At the r2SCAN meta-GGA level, Mg3FeInN4 (magnesium iron indium nitride) (Pbcn) shows a magnetic moment of 0.00 Bohr magnetons per atom.
According to r2SCAN meta-GGA, intermetallic MnPd8 (I4/mmm) has a largest atomic magnetic moment of 4.18 μ_B, a magnetic polarization J of 0.59 T, an absolute value of the spin polarization at E_F of 25 % and an energy of the lowest non-ferromagnetic order relative to the ferromagnetic state of 53 meV per magnetic atom.
At the DFT (PBEsol) level, LaCo9Si4 (lanthanum cobalt silicide) (I4/mcm) shows an elastic shear modulus of 77 GPa and an elastic modulus of 205 GPa.
At the r2SCAN meta-GGA level, ScNb3C3 (scandium niobium carbide) (P1) shows an atomic volume of 13.1 Å3/atom.
According to r2SCAN+rVV10, ZrAg4As3 (Pm) has a ΔH_f of -0.33 eV atom⁻¹.
At the DFT (PBEsol) level, intermetallic AuIn2Sn (R-3m) shows an atomic volume of 25.5 Å3/atom.
At the r2SCAN+U level, Zn2Ni2O5 (C2/m) shows an atomic volume of 10.0 Å3/atom.
At the r2SCAN meta-GGA level, intermetallic W3CrPt8 (Pmmm) shows a K_0 of 284 GPa.
According to r2SCAN meta-GGA, the (010) facet of AlVO4 (aluminum vanadate) (Cmcm) has a surface energy γ of 0.70 J/m².
According to r2SCAN+rVV10, AcMgAgBiAs (P3m1) has a ΔH_f of -0.79 eV atom⁻¹.
At the r2SCAN meta-GGA level, intermetallic Mn5Os2Ga (P-4m2) shows a ΔH_f of -0.16 eV atom⁻¹.
At the r2SCAN meta-GGA level, intermetallic Co2Pd (P-3m1) shows a ΔH_f of 0.10 eV atom⁻¹.